Formula  Space group  System  Method  Remark  Result
SiSSe  No. 156  -  optB88-vdW  doubtful  harmonic average of the effective mass of holes over crystal directions 0.601 m_e
As2SiWO8  No. 6  -  rev-vdW-DF2  -  harmonic average of the effective mass of holes over crystal directions 1.704 m_e
Li2NbBiO6  No. 148  -1.5% uniaxial deformation along [0001]  PBE  -  harmonic average of the effective mass of holes over crystal directions 2.115 m_e
quartz (silica)  No. 154  -  PBE  doubtful  harmonic average of the effective mass of holes over crystal directions 3.667 m_e
SnMgO2  -  two-dimensional (2D) nanosheet, ε_biax = -1% in plane  PBEsol  doubtful  harmonic average of the effective mass of holes over crystal directions 1.581 m_e
GeSe (germanium selenide)  -  two-dimensional (2D) nanosheet, ε_biax = +6% in plane  PBE  doubtful  harmonic average of the effective mass of holes over crystal directions 0.414 m_e
Zr3HfS8  No. 115  -  PBEsol  doubtful  harmonic average of the effective mass of holes over crystal directions 0.345 m_e
BaPb2S3  No. 164  -  PBEsol  doubtful  harmonic average of the effective mass of holes over crystal directions 0.285 m_e
Mg2Zn2S3Se  P3m1  +2.4% biaxial strain in the (10-10) plane  PBEsol  -  harmonic average of the effective mass of holes over crystal directions 0.552 m_e; E_strained − E_unstrained 7.304 meV atom⁻¹; mean biaxial stress (tension positive) 2.386 GPa
Ge2Sc2Te5  No. 164  +3% [1-100] uniaxial strain, lateral dimensions fixed  LDA  -  harmonic average of the effective mass of holes over crystal directions 0.572 m_e; E_strained − E_unstrained 6.428 meV atom⁻¹; tension-positive uniaxial stress 2.457 GPa
NaNF6  Fm-3m  -  GLLB-SC  doubtful  harmonic average of the effective mass of holes over crystal directions 8.955 m_e
GeSi3  No. 156  pressurized to 1 GPa  revPBE  -  harmonic average of the effective mass of holes over crystal directions 0.197 m_e
GeSi3O8  C2  +0.8% uniaxial strain along [010]  r²SCAN  -  harmonic average of the effective mass of holes over crystal directions 2.413 m_e; E_strained − E_unstrained 0.010 meV atom⁻¹; tension-positive uniaxial stress 0.413 GPa
LuScSi2O7  No. 5  -  r²SCAN  -  harmonic average of the effective mass of holes over crystal directions 2.970 m_e
InB7N8  No. 35  pressurized to 8 GPa  LDA  doubtful  harmonic average of the effective mass of holes over crystal directions 0.706 m_e
Y2GeSiO7  No. 8  -0.75% uniaxial deformation along [001]  vdW-DF-cx  doubtful  harmonic average of the effective mass of holes over crystal directions 2.886 m_e
In5Cl9  No. 167  pressurized to 6 GPa  LDA  -  harmonic average of the effective mass of holes over crystal directions 1.292 m_e
ZrSnGeSi3N8  No. 160  +2.4% uniaxial deformation along [0001]  GLLB-SC  -  harmonic average of the effective mass of holes over crystal directions 0.449 m_e
calomel (mercurous chloride)  -  (100) biaxial strain, ε = -2%  rev-vdW-DF2  doubtful  harmonic average of the effective mass of holes over crystal directions 1.037 m_e
SnSi2O6  No. 5  -2.4% (001) biaxial strain, out-of-plane dimension fixed  PBE  doubtful  harmonic average of the effective mass of holes over crystal directions 3.208 m_e
K2NiF4-type dicalcium silicate  -  -  LDA  -  harmonic average of the effective mass of holes over crystal directions 1.118 m_e
BaSnBr4  No. 129  -  LDA  -  harmonic average of the effective mass of holes over crystal directions 0.982 m_e
cubic pyrochlore yttrium pyrogermanate  -  -1.2% uniaxial deformation along [111]  LAK  doubtful  harmonic average of the effective mass of holes over crystal directions 1.609 m_e
NaBiS2 (sodium bismuth sulfide)  No. 166  -  PW91  doubtful  harmonic average of the effective mass of holes over crystal directions 0.840 m_e